Computed values

| Formula | Space group | Theory | Theoretical energy band gap [eV] |
|---|---|---|---|
| MgV₂S₆ | C2/m, No. 12 | DFT-PBEsol | 0.65 |